addition reaction CrO2Cl2 + H2 → Cr(OH)2Cl2 in the gas phase / ωB97X-D3(BJ) / Hirshfeld charge on the Cr in the first reactant: 0.70 e / H-H distance (reacting bond in the second reactant): 0.76 Å / H-H Mayer bond order (reacting bond in the second reactant): 1.00